DFT results

Formula	Symmetry	System	Functional	Remark	Relative energy vs. Imm2 ordering [meV atom⁻¹]
SrPbHf2O6	Pmma	Pmma order with 67% unlike pairs	LDA	doubtful: it includes the strain energy of another functional's geometry	0.070
Pb2CdS2Se	Immm	-	r2SCAN+SOC	doubtful: it includes the strain energy of another functional's geometry	5.407
InSc₂Y₂N₅	Immm	-	WC	doubtful: it includes the strain energy of another functional's geometry	4.914
NiSi₂P₃	Cm	Cm ordered phase	HSE06	doubtful: it includes the strain energy of another functional's geometry	67.16